First-principles data

Calculations on PH* + * → H* + P* on Al-terminated Ni2Al3(10-11), with * a surface site with r2SCAN+rVV10//rev-vdW-DF2 (remark: not checked against measurements) yield a ΔE_r (each adsorbed species calculated separately) of -1.18 eV.

With LAK on r2SCAN geometries, we obtain for a Zn atom (bonded to 4 O; 2.61 Å from the defect) at interstitial H (charge +1; as a hydroxyl; nearest metals Zn at 2.5 Å, Ga at 2.5 Å, Zn at 2.6 Å, Zn at 2.9 Å and Zn at 3.1 Å) in amorphous ternary oxide containing gallium and zinc in a mole ratio of 1 to 2 (remark: such values missed their lab check; a learned potential made the glass) a ⁶⁷Zn quadrupole coupling constant (C_Q) of -31.4 MHz.

With HSE06 (partly with r2SCAN force constants) + T-matrix and Boltzmann transport, we obtain for Pt on Zn's site in wurtzite ZnO (P63mc) (neutral, 2 unpaired electrons, Pt relaxed off the site, 1e20 defects/cm³) (remark: the same calculation in r2SCAN missed its lab check; leaves out scattering by the defect's spin or reorientation) an average inverse relaxation time for phonon-defect scattering at 1.5 THz (force-constant change ΔK only) of 110 ns⁻¹, an average inverse relaxation time for phonon-defect scattering at 2 THz (force-constant change ΔK only) of 27 ns⁻¹, an average inverse relaxation time for phonon-defect scattering at 3 THz (force-constant change ΔK only) of 39 ns⁻¹ and an average inverse relaxation time for phonon-defect scattering at 4 THz (force-constant change ΔK only) of 39 ns⁻¹.

With PBEsol ΔSCF on HSE06 geometries, we obtain for an O atom (bonded to 1 Ga at 1.85 Å, 2 Zn at 1.91 to 2.08 Å and 1 In at 2.40 Å; 2.4 Å from the defect's centre; 3.5 Å into the amorphous InGaZn4O7 from the interface) at an O vacancy (charge +2; 2.7 Å into the amorphous InGaZn4O7 from the interface) in a stack of a-HfO2/a-InGaZn4O7 stack (remark: atoms' shifts narrowly missed their lab check; one small model of the interface; includes a wider rearrangement of the stack) an O 1s core-level shift relative to the same atom in the defect-free structure of 0.25 eV, an O 1s binding-energy shift excluding final-state screening, vs. the same atom with no defect of 0.26 eV and a final-state contribution to the O 1s core-level shift relative to the same atom without the defect of -0.01 eV.

Calculations on an O atom (bonded to 2 In and 1 Ga; 3.42 Å from the defect) at interstitial H (charge -1; as a hydroxyl; nearest metals Ga at 2.4 Å, Ga at 2.8 Å, Zn at 2.8 Å, In at 2.9 Å and In at 3.1 Å) in amorphous In-Ga-Zn oxide (In:Ga:Zn = 2:3:1) with r2SCAN meta-GGA (remark: not checked against measurements; a learned potential made the glass; it may ionize in a larger cell; metals trap two of the electrons, and in HSE06 such forms are almost never as stable as charge +1; includes a lasting rearrangement of the glass; without the cell's charged background, about 0.2 eV higher per unit of positive charge; with the core hole its sign may differ) yield an initial-state oxygen 1s core-electron binding energy minus its mean value in the film without defects of -0.23 eV and an O 1s BE shift (initial state only, same atom, defective minus pristine) of 0.13 eV.

With HSE06 on r2SCAN geometries, we obtain for an In atom (bonded to 5 O; to 6 O without the defect; 2.17 Å from the defect) at an O vacancy (charge +2; the missing O was bonded to 2 In and 1 Zn; nearest metals In at 2.2 Å, In at 2.3 Å, Zn at 2.5 Å, Zn at 2.9 Å and Ga at 3.5 Å) in amorphous In-Ga-Zn-O (In:Ga:Zn = 2:1:2) (remark: such values missed their lab check, which had only other elements; a learned potential made the glass) a C_Q(¹¹⁵In) of 243 MHz.

Calculations on the 4H polytype of SiC (P6₃mc) with vanadium substituted for 6.25% of its silicon atoms (3.0×10²¹ dopants per cm³) (periodic array of neutral dopants, site beside 4 C (quasi-cubic), at the undoped r2SCAN lattice, no spin-orbit coupling) with HSE06 on r2SCAN geometries (remark: not checked against measurements) yield a mean position of the minority-spin V d resonance in the conduction band with respect to the valence band top of 4.35 eV, a lower edge of the minority-spin V d resonance in the conduction band relative to the valence band maximum of 3.21 eV, a top of the minority-spin V d-derived conduction-band states, measured from the valence band maximum of 6.04 eV, an occupation of the minority-spin V d state in the CB of 0.0 % and a V-projected weight of the minority-spin V d level within the conduction band of 58 %.

Calculations on the Ag(Sc) defect in ScAl (Pm-3m) (rich limits set by the pure elements or spontaneous vacancies, ignoring other compounds) with RPBE on r2SCAN geometries (remark: not checked against measurements) yield a heat of solution of bulk silver at the Sc-rich limit of 0.80 eV and a heat of solution of bulk silver at the Al-rich limit of -0.07 eV.

Calculations on a Ga atom (with a share of the trapped electrons; neighbours O at 1.86, 1.87 and 1.89 Å; nearest metal In at 2.54 Å; 3.36 Å from the defect) at interstitial H (charge -1; as a hydroxyl; nearest metals Ga at 2.4 Å, Ga at 2.7 Å, Ga at 2.7 Å, In at 2.7 Å and In at 2.8 Å) in amorphous In-Ga-Zn-O (In:Ga:Zn = 1:3:2) with HSE06 ΔSCF on r2SCAN geometries (remark: not checked against measurements; a learned potential made the glass; metals trap two of the electrons, and in HSE06 such forms are almost never as stable as charge +1; without the cell's charged background, about 0.2 eV higher per unit of positive charge) yield a XPS chemical shift ΔE_b of the Ga 2p level relative to its mean in the defect-free film of -0.38 eV.

Calculations on MoO2Cl2 on the fluorinated (001) surface of monoclinic ZrO2 carrying 7.5 bridging F atoms per nm² (coverage 0.93 per nm², intact) with HSE06-D3//r2SCAN+rVV10 (remark: not checked against measurements) yield a ΔE_ads (negative means binding) of -2.17 eV.

With HSE06 hybrid DFT, we obtain for the Pd(Ga) defect in β-Ga2O3 (C2/m) (charge -1, spin 1, on the Ga site with 6 O at a mean 2.00 Å, about Cs symmetry, nucleus: Ga with 4 O at 1.84 Å, 3.29 Å from the atom with the most spin) (remark: the isotropic part lacks core polarization) a smallest-magnitude principal value of the ⁶⁹Ga hyperfine tensor of -3.77 MHz, a ⁶⁹Ga A-tensor eigenvalue of intermediate magnitude of -4.03 MHz and a ⁶⁹Ga A-tensor eigenvalue of largest magnitude of -4.83 MHz.

With r2SCAN on HSE06 geometries, we obtain for the Hf(Al) defect in w-AlN (charge 0, spin 1/2, about Cs symmetry, nucleus: Hf with 5 N at 2.02 to 2.94 Å, part of the defect and with the most spin) (remark: hardly checked against measurements for such a metal; the orbital term is left out, and may be large; the isotropic part lacks core polarization) an isotropic hyperfine coupling constant of ¹⁷⁷Hf of 123 MHz and a dipolar ¹⁷⁷Hf hyperfine coupling constant T (A∥ = a_iso + 2T) of 24.2 MHz.

Calculations on the Al(OH)2(H2O)-OSi(OH)3 + OH⁻ reaction in water (Al–O bond breaking, Al silicate cluster model) (3 further explicit waters, etchant at 1 mol/L, hydrolysis) with PBE0-D3(BJ)/SMD//B3LYP-D4 (remark: this method missed its lab check; includes the metal's uptake of water; the metal may hold too few waters; forms with a further bridge, which can be much lower, were left out) yield a Gibbs free energy of the reactant complex relative to the separated reactants at 25 °C of -74.5 kJ/mol, a G(TS) − ΣG(isolated reactants) for Al–O bond cleavage at 25 °C of -15.8 kJ/mol and a ΔG of the product complex vs. separated reactants (25 °C) of -60.9 kJ/mol.

Calculations on gaseous ZrOBr (name: bromooxozirconium) with binary-encounter-Bethe (BEB) theory on G0W0 levels//ωB97X-D3(BJ) (remark: not checked against measurements) yield an electron-impact ionization rate constant (Maxwellian EEDF, T_e = 2 eV) of 8e-16 m³/s, an electron-impact ionization rate constant (Maxwellian EEDF, T_e = 3 eV) of 4.8e-15 m³/s, an electron-impact ionization rate constant (Maxwellian EEDF, T_e = 5 eV) of 2.4e-14 m³/s and an electron-impact ionization rate constant (Maxwellian EEDF, T_e = 10 eV) of 1e-13 m³/s.

Calculations on [Ce(NO3)(H2O)8]3+ in water (tricapped trigonal prismatic, singlet, ligand bound by 1 O; ligand, in any protonation state: nitrate) with B3LYP-D4/C-PCM with no outer waters yield a harmonic wavenumber of the highest-frequency mode of 3815 cm^-1.

With r2SCAN-D4//ωB97X-D3(BJ), we obtain for the gas-phase ion-pair formation e⁻ + LaH(NEtMe)2 → La(NEtMe)2⁺ (rearranged) + H⁻ + e⁻ (remark: not checked against measurements) a thermochemical threshold E_th(0 K) of 6.62 eV.